{"formula": "TiN(111) with a mixed O/OH termination (O:OH = 2:1) filling all sites of the next N layer", "case": "surface Ti atom (bonded to 3 O and H, and to Cl of the adsorbate; 0.6 Å above the adsorbate-free surface's top heavy atom) beside intact adsorbed TaCl5, areal coverage of 1.08 per square nanometer", "xc": "PBEsol ΔSCF on r2SCAN+rVV10 geometries", "remark": "its lab check passed, but had no case like this; an idealized termination; a bond of the surface opens", "XPS chemical shift of Ti 2p3/2 from the substrate component [eV]": 1.00}
{"formula": "2H-phase WS2 (P63/mmc) with 2.08% Cl-for-S substitution (dopant concentration 7.7×10²⁰ cm⁻³)", "case": "bulk layered material, dopants in the neutral charge state, periodically repeated, pristine-host r2SCAN+rVV10 cell, 3m point symmetry at the dopant site, without SOC", "xc": "LAK on r2SCAN+rVV10 geometries", "remark": "not checked against measurements; another form is close in energy, and other methods may prefer it; its carriers are neither clearly free nor bound", "shift on doping of the fourth-lowest level into which the conduction band edge splits (majority spin) [eV]": 0.006, "spectral weight of the fourth-lowest level into which the conduction band edge splits (majority spin) [%]": 25}
{"formula": "OH-terminated α-quartz SiO2(0001) (9.7 geminal silanols/nm²)", "case": "etch step (*O)SiF3 + HF(g) + NH3(g) → *OH + NH3(g) + SiF4(g) (HF breaking the last Si-O back bond, with NH3 as the proton's relay; once the site has reacted with 1 HF), surface area of 1.44 nm² per cell", "xc": "rev-vdW-DF2//r2SCAN+rVV10", "remark": "not checked against measurements; a proton is already shared or passed in the adsorbed state", "E_ads of both molecules together before reaction (negative if bound) [eV]": -1.39}
{"formula": "bare (-111)-oriented monoclinic HfO2 surface", "case": "recoil ejection of Hf from the surface, kick 25° from the outward normal at a random open azimuth to the Hf atom, which has 6 Hf-O bonds to the surface and lies 0.91 Å below the highest atom, 1.31 nm² cell at 0 K, one trajectory after a recoil of 28.91 eV, the departing fragment being the kicked atoms with any ligands that hung on them, less any that have broken away", "xc": "r2SCAN molecular dynamics", "remark": "may be off, as the trajectory didn't conserve energy well", "out-of-plane kinetic energy of the departing fragment at 94.41 fs [eV]": 4.35, "out-of-plane kinetic energy of the departing fragment at 120 fs [eV]": 2.99, "out-of-plane kinetic energy of the departing fragment at 152.74 fs [eV]": 2.01, "out-of-plane kinetic energy of the departing fragment at 186.73 fs [eV]": 2.03, "out-of-plane kinetic energy of the departing fragment at 218.57 fs [eV]": 1.77, "out-of-plane kinetic energy of the departing fragment at 260.73 fs [eV]": 0.84}